First-principles data

formula & case & functional & remark & result \\
\hline
hydroxylated monoclinic ZrO2(-111) with 2.3 terminal OH, 2.3 bridging OH and 2.3 H2O per nm² & reaction O-H* + Sn(NMe2)4 → O-Sn(NMe2)3* + HNMe2 (first ligand exchange), surface cell area 1.33 nm² & HSE06-D3(BJ)//r2SCAN+rVV10 & not checked against measurements & reactant adsorption energy (negative if bound) -1.45 eV; reaction energy from separated reactants to separated products -0.54 eV; reaction energy at the most stable site found, from separated reactants to separated products -1.71 eV; E(adsorbed products) − E(separated reactants), before desorption -1.44 eV; product desorption energy 0.90 eV \\
α-cristobalite SiO2(101) terminated by 4.9 non-geminal single silanol groups per nm² & reaction O-Fe(iPr-amd)* + HCOOH → O-Fe(O2CH)* + HiPr-amd (co-reactant's ligand exchange; following O-H* + Fe(iPr-amd)2 → O-Fe(iPr-amd)* + HiPr-amd; the grafted Fe is bonded to one O and one OH of the surface; iPr-amd = N,N'-diisopropylacetamidinato), surface cell area 1.63 nm² & RPBE//r2SCAN+rVV10 & not checked against measurements & reactant adsorption energy (negative if bound) -0.19 eV; reaction energy from separated reactants to separated products -0.68 eV; reaction energy at the most stable site found, from separated reactants to separated products -0.78 eV; E(adsorbed products) − E(separated reactants), before desorption -0.60 eV; product desorption energy -0.08 eV \\
GaN (0001) slab carrying 0.75 F per top Ga & ligand transfer F* + TiCl4 → Cl* + TiFCl3, which hands Cl to a top Ga atom (originally bonded to 3 N and 3 F), surface unit cell of 1.40 nm² & rev-vdW-DF2//r2SCAN+rVV10 & not checked against measurements; other bonds change too; the polar slab has an unscreened field & reactant adsorption energy before reaction (negative means binding) -2.02 eV; reaction energy from the separated reactants to the separated products -0.58 eV; energy of the adsorbed products relative to the separated reactants, before desorption -1.69 eV; E_des of the gaseous product 1.11 eV \\
Si(100)-(2×1), with one H on each dimer atom & reaction Si-H* + Al(OiPr)3 → Si-Al(OiPr)2* + iPrOH (ligand exchange on a hydrogen-ended surface), 1.18 nm² cell & r2SCAN+rVV10 & not checked against measurements & E_ads before reaction (negative = bound) -0.78 eV; reaction energy from separated reactants to separated products 0.59 eV; energy of reaction with all products still adsorbed, relative to the isolated reactants -0.74 eV; gaseous product desorption energy 1.32 eV \\
β-ZrF4(100) with one ZrF4 adunit & ligand transfer F* + TiCl4 → Cl* + TiFCl3, which hands Cl to the added Zr atom (originally bonded to 6 F; already with 1 Cl in place of as many F), surface unit cell of 1.54 nm² & ωB97M-V//r2SCAN+rVV10 & not checked against measurements & reactant adsorption energy before reaction (negative means binding) -1.14 eV; reaction energy from the separated reactants to the separated products 0.06 eV; energy of the adsorbed products relative to the separated reactants, before desorption -0.91 eV; E_des of the gaseous product 0.97 eV \\
Ge(111), with one H on each top Ge atom & etch step (*Ge)SiH2F + HF(g) → *GeH + SiH2F2(g) (HF breaking the last Si-Ge back bond), 1.25 nm² cell & rev-vdW-DF2//r2SCAN+rVV10 & not checked against measurements & E_ads of the reactant (negative if bound) -0.27 eV; reaction energy from separated reactants to separated products -1.03 eV; reaction energy ΔEr (free reactants to adsorbed products, desorption excluded) -1.15 eV; desorption energy of the gas-phase product 0.11 eV \\
F-covered monoclinic HfO2(-111), 18.3 F atoms/nm² & etch step *HfF4 + HF(g) → *HfF4-F + H (on 1 O) (HF splitting its H-F bond), site with one Hf atom initially bonded to three O (1.96, 1.98, 2.22 Å) and four F (2.01, 2.05, 2.14, 2.34 Å), 1.31 nm² surface cell & rev-vdW-DF2//r2SCAN+rVV10 & not checked against measurements; the surface is metastable, as it has a lower form & reactant adsorption energy before reaction (negative means binding) -0.62 eV; E(product) − E(separated reactants) 0.70 eV \\
pristine MgO(100) surface & ligand transfer O* + BBr3 → O-BBr2* + Br*, which hands Br to a top Mg atom (originally bonded to 5 O), surface unit cell of 1.41 nm² & r2SCAN+rVV10 & not checked against measurements & reactant adsorption energy before reaction (negative means binding) -2.38 eV \\